First-principles data

Compound, Symmetry, System, Theory, Remark, Result
amorphous InGaZnO4, -, "O atom (neighbours Ga at 1.90 Å (which has 4 O), In at 2.12 Å (5 O), In at 2.30 Å (5 O), In at 2.59 Å (6 O); 3.93 Å from the defect) at an O vacancy (charge +2; the missing O was bonded to 1 In, 1 Ga and 1 Zn; nearest metals In at 2.2 Å, Ga at 2.4 Å, Zn at 2.7 Å, Zn at 2.8 Å and In at 3.2 Å)", r2SCAN ΔSCF, "not checked against measurements; a learned potential made the glass; without the cell's charged background, about 0.2 eV higher per unit of positive charge", O 1s binding energy relative to the average for oxygen in the defect-free film 0.44 eV
sublimation Zn2(C6H12NS2)4(s) → Zn2(C6H12NS2)4(g) (C6H12NS2 has SMILES CCN(C(=S)[S-])C(C)C), -, "P21/c phase, molecular solid, 2 formula units in each primitive cell", rev-vdW-DF2, this method missed its lab check on differences between like compounds; this functional's sublimation energies depend on the pseudopotentials, sublimation energy at 0 K without ZPE 256.7 kJ/mol; solid-to-gas enthalpy change at 298 K 255.0 kJ/mol; negative of the intermolecular contribution to the lattice energy (−U_inter) 281.1 kJ/mol; negative of the monomer deformation energy in the crystal (−E_def) -24.4 kJ/mol
gaseous Pd(allyl)(NH2)⁺, -, "doublet, cation of: (allyl)(amido)palladium", ωB97X-D3(BJ), -, zero-point vibrational energy 2.615 eV
P-4m2 Si₃Ge with 7.5×10²⁰ B atoms/cm³ occupying 6.25% of the Ge positions, -, "ordered alloy, periodically repeated neutral dopants, lattice constants fixed at the undoped r2SCAN values, no SOC", HSE06 on r2SCAN geometries, not checked against measurements, "ΔE_VBM (doped minus undoped, host cores aligned) 0.105 eV; unfolded spectral weight of the valence band maximum 99 %; projection of the VBM state onto B 2.0 %; change in CBM energy due to doping, with the host atom cores as reference 0.077 eV; band-unfolding weight of the CBM state 95 %; CBM weight on B 0.6 %"
atomic Cl adsorbed on Si-terminated C54-TiSi2(111) precovered with 18.4 Si per nm², -, 1.36 nm² cell, rev-vdW-DF2, the surface itself rearranges; the layer rearranges into a lower form than its reference; an adsorbed state may be short-lived; the layer is metastable, nearest-neighbour Cl_ads–Si_surf distance 2.09 Å
diamond cubic elemental silicon, -, "carbon at an interstitial site, charge -1, spin 1/2, about Cs symmetry, nucleus: Si with 4 Si at 2.33 to 2.36 Å, 5.49 Å from the atom with the most spin, mean of 2 alike", DD-PBE0 on HSE06 geometries, the isotropic part lacks core polarization, isotropic HFCC of ²⁹Si -21.6 MHz; axial component b of the ²⁹Si hyperfine tensor (A∥ = a + 2b) -0.72 MHz
3C-carborundum, F4̄3m, "nickel replacing carbon, with 1 × 10²⁰ cm⁻³ of charge-neutral defects", PBEsol (partly with r2SCAN force constants) + T-matrix and Boltzmann transport, "the same calculation in r2SCAN missed its lab check; may not be converged in the phonon mesh; from a small supercell, whose images affect the defect strongly; the force constants are rough", lattice contribution to the thermal conductivity at 200 K 138 W m⁻¹ K⁻¹; lattice contribution to the thermal conductivity at 400 K 98.9 W m⁻¹ K⁻¹; lattice contribution to the thermal conductivity at 600 K 77.9 W m⁻¹ K⁻¹
"free-standing HfO₂ slab (parent phase: tetragonal P42/nmc, orientation: (112), cation layers: 8)", -, "indices based on a 3.6 × 3.6 × 5.2 Å unit cell, -3% in-plane biaxial strain, no adsorbates", one-shot HSE06 on r2SCAN+rVV10 orbitals and geometries, not checked against measurements, total energy of the uncleaved crystal at matching strain relative to that of undeformed monoclinic bulk (space group P21/c) 218.9 meV per cation
gas-phase reaction NbBr5 → NbBr4 + Br, -, -, CCSD(T)//PBE0-D3(BJ), not checked against measurements, enthalpy of bond dissociation at 298 K 207.6 kJ/mol
interstitial Rh in amorphous HfSiO₄, -, "q = +1 e, Fermi level in mid-gap, arithmetic mean over the global-minimum sites of the cells", DD-PBE0 on r2SCAN geometries, not checked against measurements; a learned potential made the glass, dissolution energy with respect to a free Rh atom -2.90 eV
bare RuAl (110) substrate, -, "C atom (in C12H13Ru; bonded to 2 H and 2 C; one of 2 alike) of reacted (benzene)(1,3-cyclohexadiene)ruthenium (split into C12H13Ru (on Al and Ru) and H (on Ru)), adsorbate coverage of 1.00 per nm²", RPBE ΔSCF on r2SCAN+rVV10 geometries, "its lab check passed, but had no case like this; other products may be lower; the hole is probably overscreened in this small cell; a charge-transfer final state, so the main line may lie higher", "C 1s BE (vs. EF, one-point calibration to experiment) 285.28 eV"
formation of acac_ads and H_ads from Hacac_ads on the Rh(111) slab, -, "Hacac: acetylacetone (enol), acac: acetylacetonate", harmonic transition-state theory on rev-vdW-DF2, this method missed its lab check on barriers, "decadic logarithm of the forward rate coefficient in s⁻¹ at 200 °C 6.5; decadic logarithm of the forward rate coefficient in s⁻¹ at 300 °C 7.7; decadic logarithm of the forward rate coefficient in s⁻¹ at 400 °C 8.5; 300 °C reverse rate constant per site at unit coverages, log10(k/s⁻¹) 5.3; common logarithm of the reaction probability per molecule striking the surface from the gas at 300 °C 0.0"
amorphous In-Zn oxide (In:Zn = 1:5), -, "Zn atom (bonded to 4 O; 2.97 Å from the defect) at an O vacancy (charge +2; the missing O was bonded to 4 Zn; nearest metals Zn at 1.7 Å, Zn at 2.1 Å, Zn at 2.9 Å, Zn at 2.9 Å and Zn at 3.0 Å)", r²SCAN, "not checked against measurements; a learned potential made the glass; without the cell's charged background, about 0.2 eV higher per unit of positive charge; with the core hole its sign may differ", "initial-state Zn 1s core-level shift (CLS) from the mean Zn binding energy in the defect-free film -0.58 eV; Zn 1s BE shift (initial state only, same atom, defective minus pristine) -0.25 eV"
[Zn(C₄H₅NO₄)(H₂O)₃] species in an aqueous medium, -, "octahedral, singlet, ligand bound by 1 amine N and 2 carboxyl O; ligand, in any protonation state: L-aspartate", B3LYP-D4/C-PCM with no outer waters, -, min. Zn–O bond length (ligand carboxyl O) 2.079 Å; maximum Zn–O(carboxyl) bond distance 2.114 Å; distance from the Zn center to the coordinated amine nitrogen 2.114 Å; shortest Zn–OH2 bond length 2.149 Å; d_max(Zn–OH2) 2.177 Å
single Nb atom on freestanding 1H-MoS₂ monolayer with an S divacancy formed by removing the top and bottom S atoms of one column, -, at the first-order saddle point of the penetration path, r2SCAN+rVV10, -, magnitude of z relative to the sheet midplane 0.55 Å; Bader charge of Nb 0.79 e; atomic moment of niobium by Hirshfeld analysis 0.23 μ_B; total magnetisation 1 μ_B; minimum Nb–Mo distance 2.39 Å; minimum Nb–S distance 2.58 Å
a-InGaZnO (In:Ga:Zn = 1:3:2), -, "Zn atom (bonded to 4 O; to 5 O without the defect; 2.31 Å from the defect) at an O vacancy holding one H (charge +1; as H on metal; the missing O was bonded to 1 In, 1 Ga and 2 Zn; nearest metals Ga at 1.7 Å, Zn at 2.1 Å, Zn at 2.3 Å, In at 2.8 Å and Ga at 3.5 Å)", HSE06 on r2SCAN geometries, such values missed their lab check; a learned potential made the glass, nuclear quadrupole coupling constant C_Q of ⁶⁷Zn 27.2 MHz